Computed values

crystal; system; method; remark; sum of the net Bader charges of the molecule's atoms [e]; spin moment on the molecule normalized to the free-molecule value; bond length r of the molecule [Å]; maximum atomic displacement of the glass [Å]; glass strain energy [eV]
glassy SiO2; one triplet O2 molecule, at rest in the lowest-energy site of one cell, centered 2.94 Å from the nearest atom of the pristine glass, shortest O–O contact 2.97 Å; r2SCAN+rVV10; "a learned potential made the glass; the search can miss sites where the gas takes an electron or reacts"; -0.01; 0.99; 1.224; 0.10; 0.01